Calculated properties

At the HSE06 on r2SCAN geometries level, an O atom (bonded to 2 Ga and 1 Zn; 3.46 Å from the defect) at an O vacancy (charge 0; the missing O was bonded to 3 Ga; nearest metals Ga at 1.5 Å, Ga at 1.8 Å, Ga at 2.4 Å, Zn at 3.2 Å and Ga at 3.5 Å) in gallium zinc oxide (amorphous, 5 Ga per 1 Zn) (remark: such values missed their lab check; a learned potential made the glass) shows a quadrupole coupling C_Q of ¹⁷O of 5.97 MHz.
According to harmonic transition-state theory on r2SCAN+rVV10//rev-vdW-DF2, CH2* → CH* + H* on Al/Ir-terminated IrAl(110) with 5.9 preadsorbed Al(CH3) per nm² (1.02 nm² of surface per periodic cell) (remark: the same calculation in rev-vdW-DF2 missed its lab check on clean surfaces' barriers; the layer rearranges into a higher form than its reference, and a lower one may exist; may be too fast, as any rise to the separated fragments isn't counted) has a log10 of the forward rate constant in s⁻¹ (200 °C) of 6.9, a log10 of the forward rate constant in s⁻¹ (300 °C) of 8.0 and a log10 of the forward rate constant in s⁻¹ (400 °C) of 8.8.
According to PBEsol on r2SCAN geometries, interstitial Ir in amorphous Zr2Al2O7 (net charge -1, Fermi energy at midgap, cell average over ground-state sites) (remark: not checked against measurements; a learned potential made the glass) has a solution energy (against bulk Ir) of 4.36 eV and a solution energy (against a free Ir atom) of -4.02 eV.
At the HSE06 on r2SCAN geometries level, an In atom (neighbours O at 2.12, 2.12, 2.18, 2.19, 2.22 and 2.23 Å; nearest metal Ga at 3.14 Å; 2.6 Å from the defect) at interstitial H (charge +1; as a hydroxyl; nearest metals Ga at 2.5 Å, In at 2.6 Å, In at 2.8 Å, In at 2.8 Å and In at 3.1 Å) in a-InGaZnO (In:Ga:Zn = 2:3:1) (remark: such values missed their lab check, which had only other elements; a learned potential made the glass; the sign means little, as η is near 1) shows a quadrupole coupling C_Q of ¹¹⁵In of 89 MHz and a field-gradient asymmetry η of 0.88.